formula  space group  system  experimental value  functional  result
ordered Mg<sub>0.25</sub>Hg<sub>0.25</sub>Zn<sub>0.5</sub>S  P3m1, trigonal  ε<sub>biax</sub> = +1.2% in the (0001) plane  -  PET-OMat-S (machine-learned potential)  volume 22.9 Å^3/atom
BaGeO<sub>2</sub>S  P4/mmm, tetragonal  at 10 gigapascals  -  PBE  DOS(E<sub>F</sub>) 0.193 states/eV per atom
FeCoPd<sub>2</sub>  Fm-3m, cubic  -  -  MACE-MPA-0 (machine-learned potential)  volume 14.1 Å^3/atom
ordered Si<sub>3.5</sub>Ge<sub>0.5</sub>C<sub>3</sub>  R3m, rhombohedral  at 2 gigapascals  -  rev-vdW-DF2  volume 11.7 Å^3/atom
PbRuO<sub>3</sub>  Pm-3m, cubic  -  -  PBEsol  magnetic moment per atom 0.27 μ_B/atom
ordered In<sub>0.8</sub>Ga<sub>0.2</sub>P  Imm2, orthorhombic  -  In0.8Ga0.2P (alloy, F-43m): band gap = 1.54 eV (single crystal, 300 K, direct, absorption)  HSE06@PBE  theoretical band-gap energy 1.39 eV
ordered Mg<sub>0.5</sub>Zn<sub>0.5</sub>O  P-3m1, trigonal  -  Mg0.5Zn0.5O (alloy): band gap = 4.5 eV (film, metastable solid solution)  HSE06@PBE  theoretical band-gap energy 3.75 eV
ordered In<sub>0.25</sub>Al<sub>0.75</sub>N  P-6m2, hexagonal  -  -  PBE  theoretical E<sub>g</sub>^dir 2.083 eV